First-principles data

Q: What does r²SCAN+rVV10 give for C3H4N6O4 (Pna21, #33)?
A: The electron effective mass along c is 3.2 m_e and the me* along a is 28 m_e.

Task: estimate the HSE06 hybrid DFT result for CaLaON (P4/mmm).
Answer: calculated band-gap energy 1.1 eV

Q: What does r²SCAN+U give for KCoTeO6 (P312)?
A: The Co local moment is 1.60 μB and the O local moment is 0.04 μB.

Q: What does r2SCAN meta-GGA give for Bi2Mo3O12 (P21/c, #14)?
A: The average Bader charge of Bi is 2.12 e, the average Bader charge of Mo is 2.77 e and the average Bader charge of O is -1.05 e.

Q: What does r2SCAN meta-GGA give for CuGe4Pd3Sr2 (P-4m2, #115)?
A: The C_abs/V of a small sphere in water (400–700 nm) is 36 μm²/μm³ and the C_abs/V of a small sphere in water (700–1350 nm) is 4.5 μm²/μm³.

Task: estimate the r²SCAN+U result for MnNbO3 (P-1, #2).
Answer: me* (DOS) 2.4 m_e, effective conduction band density of states (300 K) 9.2e+19 per cm³, CB1–CB2 separation within the CBM spin channel 0.72 eV, effective mass of holes 3.0 m_e, hole density-of-states effective mass 5.4 m_e and VB effective density of states at room temperature 3.2e+20 per cm³

Q: What does r2SCAN meta-GGA give for As2NiSc2 (P63/mmc, #194)?
A: The wavelength of the dip in reflectivity is 650 nm and the reflectivity at the bottom of the spectral dip is 40 %.

Task: estimate the r2SCAN meta-GGA result for AuPt2 (I4/mmm, #139).
Answer: volume per atom 16 Å³/atom

Q: What does r²SCAN+rVV10 shifted to the HSE06 gap give for PbTcI6 (C2/m)?
A: The refractive index in the long-wavelength limit is 2.53, the ε∞ is 6.41, the real part of the complex refractive index at 589 nm is 3.15, the long-wavelength birefringence is 0.269, the birefringence at 589 nm is 0.285 and the E_onset (direct absorption, α = 1/μm) is 1.70 eV.

Q: What does r²SCAN+rVV10 give for C13H11CdCl2NO5 (P21)?
A: The heat of formation is -0.5 eV per atom.

Q: What does r2SCAN meta-GGA give for Ca2AgAu4Sn3 (P-4m2)?
A: The real part of the dielectric constant at a wavelength of 633 nm is -4.6 and the imaginary permittivity ε″ at 633 nm is 16.

Q: What does r2SCAN meta-GGA give for CNSc6Sn2 (P4/mmm, #123)?
A: The volume per atom is 18 Å³/atom.

Q: What does r2SCAN meta-GGA give for GePd3Pt (C2/m, #12)?
A: The heat of formation is -0.3 eV per atom.

Q: What does HSE06 hybrid DFT give for kesterite Cu2Se4SiZn?
A: The calculated minimum vertical gap between the valence and conduction bands is 1.93 eV and the calculated Eg (with SOC) is 1.90 eV.
When Cu2Se4SiZn (wurtz-stannite, Pmn21) is measured, the smallest direct gap is 2.35 eV (300 K) and the band gap is 2.15 eV (indirect, E perpendicular to c, extrapolated to 0 K).

Q: What does r2SCAN meta-GGA give for As2Co2Nd (I4/mmm, #139)?
A: The volume per atom is 17 Å³/atom.

Q: What does r2SCAN meta-GGA give for AuPtSc2 (Fm-3m, #225)?
A: The Fermi-level DOS including spin-orbit effects is 0.54 per eV per atom.

Q: What does r2SCAN meta-GGA give for CoGeNiZn (F-43m, #216)?
A: The shear modulus is 69.0 GPa, the Young's modulus is 182 GPa, the Poisson's ratio σ is 0.32, the crystal density is 8.97 g/cm^3, the bulk modulus B is 169 GPa and the universal anisotropy is 0.85.

Q: What does r2SCAN meta-GGA give for Mn2TiW (Fm-3m, #225)?
A: The unscreened Drude plasma energy is 3.58 eV, the energy of the lowest-lying plasmon is 10.98 eV, the solar absorptivity of the opaque material is 40 %, the T_vis of a 10 nm film is 8 % and the avg. Im ε_inter for λ from 800 to 2500 nm is 21.

Q: What does HSE06 hybrid DFT give for PKU-5 (Al4B6O15)?
A: The calculated band-gap energy is 7.8 eV.

Task: estimate the r2SCAN meta-GGA result for La2N5PuTa (Cmc21, #36).
Answer: average Bader charge of La 1.90 e, average Bader charge of Pu 1.99 e, average Bader charge of Ta 2.41 e and average Bader charge of N -1.64 e

Task: estimate the r²SCAN+rVV10 result for C6H7N2NaO6 (P-1, #2).
Answer: electron effective mass at 3° from the b axis 3.8 m_e and effective mass of electrons at an angle of 13° to the normal of the ab plane 27 m_e

Q: What does r2SCAN meta-GGA give for CaMg3 (Cmcm, #63)?
A: The heat of formation is 0.0 eV per atom.

Task: estimate the r²SCAN+rVV10 result for C6H8CdClO3P (C2/c).
Answer: elastic stiffness C44 10.5 GPa, elastic stiffness C55 10.6 GPa, elastic stiffness C66 8.4 GPa, elastic stiffness C15 6.3 GPa, elastic stiffness C25 -2.6 GPa and elastic stiffness C35 -5.7 GPa

Q: What does r²SCAN + spin-orbit coupling give for Li2Ba2BiP (P-6m2)?
A: The valence-band spin splitting is 0.00 meV, the conduction-band spin splitting Δc is 0.00 meV and the spin-splitting parameter α of the conduction band is 0.10 eV Å.

Task: estimate the r2SCAN meta-GGA result for AlAuNbTi (Pmmm, #47).
Answer: elastic stiffness C11 179 GPa, elastic stiffness C12 118 GPa, elastic stiffness C13 149 GPa, elastic stiffness C22 188 GPa, elastic stiffness C23 153 GPa and elastic stiffness C33 198 GPa

Task: estimate the r2SCAN meta-GGA result for NiSn8Y4 (Pmm2, #25).
Answer: plasma frequency 3.72 eV, rms band velocity at the Fermi level 6.81 ×10⁵ m/s, product of resistivity and mean free path 25.5 ×10⁻¹⁶ Ω m², plasma frequency along the direction where it is lowest 1.99 eV, ωp,max 4.65 eV and ρλ along the most favorable axis 16.6 ×10⁻¹⁶ Ω m²

Q: What does r²SCAN+rVV10 give for C32H28N4NiO8 (P-1, #2)?
A: The first-neighbor distance r(Ni–O) is 2.05 Å.

Q: What does r2SCAN meta-GGA give for Pd3Sc2Sn (P-3m1, #164)?
A: The C_abs/V of a small sphere in water (400–700 nm) is 21 μm²/μm³ and the C_abs/V of a small sphere in water (700–1350 nm) is 7.4 μm²/μm³.

Task: estimate the r2SCAN meta-GGA result for Ni7Rh (Fm-3m, #225).
Answer: compression modulus 220 GPa

Task: estimate the r2SCAN meta-GGA result for B8CeEu (Cmmm, #65).
Answer: average Bader volume per Ce atom 18.0 Å³, average Bader volume per Eu atom 16.4 Å³ and average Bader volume per B atom 8.9 Å³

Task: estimate the r²SCAN+rVV10 result for Rb3Ag2PbCl9 (P-3m1).
Answer: T_vis of a 10 nm film 92 %, bandwidth of hyperbolic dispersion 0.00 eV and avg. Im ε_inter for λ from 800 to 2500 nm 5.8

Q: What does r2SCAN meta-GGA give for Cu2O (Imma, #74)?
A: The imaginary part of the interband dielectric function at 3 eV is 11 and the imaginary part of the interband dielectric function at 5 eV is 4.6.